Crystal  Symmetry  System  Functional  Remark  Result  measured
Pb3CdS2Se2  R3m  -  PET-OMAD-S (machine-learned potential)  -  cell volume per atom 25 Å³/atom  -
Ni₃AgN (nickel silver nitride)  Pm3̄m  +3% biaxial strain in the (001) plane  HSE06 hybrid DFT  doubtful  cell volume per atom 12 Å³/atom  -
anatase-type tin(IV) oxide  I4₁/amd  -  DFT (PBEsol)  -  computed band gap 1.5 eV  SnO2 (P42/mnm): band gap 3.7 eV (n-type)
LiAgGa₂Se₃Te  P1  -  DFT (PBEsol)  -  harmonic mean of the directional hole effective masses 0.295 m0; VRH shear modulus G 17.39 GPa; Hill-averaged Young's modulus 46.08 GPa; Hill-averaged Poisson ratio 0.325; longitudinal wave velocity of the polycrystalline aggregate 3.611 km/s  -
In₂Ga₃P₂As₃  Imm2  +1% biaxial strain in the (001) plane  HSE06 hybrid DFT  without LO-TO splitting  highest optical phonon frequency at Γ 348 cm^-1  -
Ti₂Sn₂PtS₁₀ (titanium tin platinum sulfide)  P3̄m1  -  r2SCAN+rVV10  -  cell volume per atom 21 Å³/atom  -
Mo-Co-Ni-Al compound MoCoNi₂Al₂  I4/mmm  -  r2SCAN meta-GGA  doubtful  E_f -0.4 eV/atom  -
Ta₃Se (tantalum selenide)  Pm3̄n  -  HSE03  -  electronic density of states near the Fermi level (within about 0.2 eV) 0.426 states/eV per atom  -
Ca-Ga-Al compound Ca₄Ga₂Al  R3̄m  -  HSE06 hybrid DFT  -  electronic density of states near the Fermi level (within about 0.2 eV) 0.353 states/eV per atom  -
half-Heusler niobium iron antimonide  -  -3% biaxial strain in the (001) plane  PET-MAD-S 1.6 (machine-learned potential)  -  cell volume per atom 17 Å³/atom  -
Li₂Ta₃Nb₃O₁₆ (lithium tantalum niobium oxide)  C2  -  TPSSh  doubtful: it includes the strain energy of another functional's geometry  alloy formation enthalpy from the C2/c parent compounds LiTa₃O₈ and LiNb₃O₈ 0.634 meV per atom  -
CaAg4P2  Cmmm  at 2.5 GPa  r2SCAN meta-GGA  without LO-TO splitting  highest optical phonon frequency at Γ 418 cm^-1  -